DFT results

CaRhIrSn2(100) (No. 129), 8.8 Å film; HSE06; vacuum work function: 4.08 eV
Y2Rh2Zn(010) (No. 15), 8.0 Å film; WC; vacuum work function: 2.87 eV